Simulation summary

AgCrTiS$_4$ [P2/m], neutral chromium antisite on the titanium site, periodic cell with 28 atoms
functional: PBEsol+DMFT
long-time d-shell moment in the paramagnet (maximum over sites): 3.022 μ_B
max. d-shell μ$_{inst}$: 3.265 μ_B

Mg2IrSi2 [P4/mbm], neutral Si-on-Mg antisite, 40-atom cell, from the pure elements
functional: OFR2
remark: doubtful: it includes the strain energy of another functional's geometry
E$_{form}$: 1.03 eV

InGa2B2Sb5 [R3m]
functional: MACE-MPA-0 (machine-learned potential)
B$_0$: 54 GPa

YCoIr$_4$ [Cmmm]
functional: LDA
remark: doubtful: it includes the strain energy of another functional's geometry
mixing enthalpy with respect to P6/mmm YCo$_5$ and P6/mmm YIr$_5$: -54.18 meV atom⁻¹

MoCoNi [P3m1]
functional: MACE-MPA-0 (machine-learned potential)
elastic stiffness coefficient c$_{44}$: 56.17 GPa
Voigt-Reuss-Hill Poisson ratio ν$_{VRH}$: 0.398
polycrystalline longitudinal elastic wave velocity v$_l$: 5.271 km/s
aggregate shear-wave velocity V$_S$: 2.171 km/s
Θ$_D$ (elastic): 313.6 K

Cs2TiClBr5 [I4mm]
functional: PBEsol
B$_0$: 11 GPa

BaSr$_2$Ag$_6$ [P6/mmm]
functional: PET-OMat-S (machine-learned potential)
remark: without LO-TO splitting
highest-frequency Γ mode without LO–TO splitting: 143 1/cm

RhPtGa$_4$ [P4/mmm], aluminum atom occupying a gallium lattice site, 1/16 substitution
functional: optB88-vdW
density of electronic states g(E) within roughly 0.4 eV on either side of the Fermi level: 0.445 states/eV per atom

UAu$_2$(10$\bar{1}$0) slab [P6/mmm], 4.1 Å thin film
functional: PBEsol+SOC
remark: not the ground state
work function Φ: 4.90 eV

LaZrN$_2$ [R$\bar{3}$m]
functional: r2SCAN+SOC
density of electronic states g(E) within roughly 0.4 eV on either side of the Fermi level: 0.272 states/eV per atom

FeCo$_3$Ni$_8$ [P$\bar{3}$1m]
functional: MEAM (force field)
B$_0$: 201 GPa

Ti$_3$CN$_2$ [P4/nmm]
functional: HSE12s
density of electronic states g(E) within roughly 0.4 eV on either side of the Fermi level: 0.273 states/eV per atom

WMo$_3$STe$_7$ [P1], antimony atom occupying a tellurium lattice site (site 7 of 7), 1/28 substitution
functional: r2SCAN+rVV10
calculated largest E$_g$ near the Fermi energy: 0.698 eV
calculated energy of the lowest unoccupied state relative to the highest occupied state: 0.000 eV

Ti$_5$VC$_2$N$_4$ [Cm], hafnium atom occupying a titanium lattice site (site 4 of 5), 1/15 substitution
functional: HSE06
density of electronic states g(E) within roughly 0.4 eV on either side of the Fermi level: 0.259 states/eV per atom

BaAgBi(100) slab [P4/nmm], 5.0 Å thin film
functional: LDA
remark: doubtful: it includes the strain energy of another functional's geometry
surface energy σ: 0.73 J m⁻²

Mg2Zn4InGa3O12 [Pm]
functional: PBEsol
electron band mass: 0.20 m_e

Y$_2$TiNbGe$_2$ [P$\bar{4}$m2], neutral yttrium vacancy, periodic cell with 24 atoms
functional: r²SCAN
density of electronic states g(E) within roughly 0.4 eV on either side of the Fermi level: 0.714 states/eV per atom

calcium metaniobate [C2/m]
functional: HSE12s
calculated E$_g$ (direct): 5.618 eV

HgSn$_3$SbAs [P2$_1$/m]
functional: PBEsol
remark: without LO-TO splitting
highest-frequency Γ mode without LO–TO splitting: 146 1/cm

Hg2Zn3Se5 [Imm2], (100) surface, 8.2 Å film
functional: HSE06
electron affinity: 4.08 eV

MoMnAs, slab model of the (110) surface, approximately 8 Å thick, indexed in the ordered unit cell, with Fe on the outermost Mn sites
functional: HSE12s
calculated band gap: 0.00 eV

TiPd8 [I4/mmm], (001) surface, 3.9 Å film
functional: r²SCAN
surface energy σ: 1.78 J m⁻²

MgIn2As2, (10-10) film, about 10 Å thick (on the ordered crystal's own axes), with Tl for the outermost In
functional: HSE06
calculated band gap: 0.00 eV

cubic rubidium cadmium fluoride [Pm$\bar{3}$m], indium atom occupying a cadmium lattice site, 1/7 substitution
functional: vdW-DF3-opt2
remark: doubtful: it includes the strain energy of another functional's geometry
substitution energy E$_{sub}$: 0.29 eV